When Sn on Si's site next to interstitial Na in alpha-quartz SiO2 (space group P3221) (charge 0, spin 1/2, about C1 symmetry, nucleus: O with 2 Si at 1.61 to 1.62 Å, 3.46 Å from the atom with the most spin) is calculated with DD-PBE0 on HSE06 geometries, the isotropic ¹⁷O hyperfine coupling a is -14.3 MHz, the axial ¹⁷O hyperfine coupling b (A∥ = a + 2b) is -1.77 MHz, the quadrupole coupling eQVzz/h of ¹⁷O is -5.52 MHz and the net spin on the atom (in its Voronoi cell) is 0.034 electrons.
When the reaction N2H4* → 2 NH2* on Rh(111) precovered with 2.5 Me-amd per nm² (1.57 nm² cell, Me-amd: N,N'-dimethylacetamidinate) is calculated with rev-vdW-DF2, the N-N distance in the transition state (breaking bond) is 2.04 Å, the magnitude of the transition state's imaginary frequency (rigid slab) is 234 cm-1, the net Bader charge on the adsorbate in the transition state is -0.13 e and the zero-point correction to the forward barrier is -0.12 eV.